First-principles data

Formula & Space group & Theory & Unscreened Drude plasma energy [eV] & Smallest principal Drude plasma energy ħω_p [eV] & First (lowest) plasmon energy [eV] & Plasmonic quality factor −ε1/ε2 at 633 nm & Total solar absorptance of an opaque surface [%] & Luminous transmittance of a 10 nm thick film [%] \\
\hline
MgPd2Al5 & Immm & r2SCAN meta-GGA & 5.69 & 4.94 & 15.83 & 0.36 & 32 & 21 \\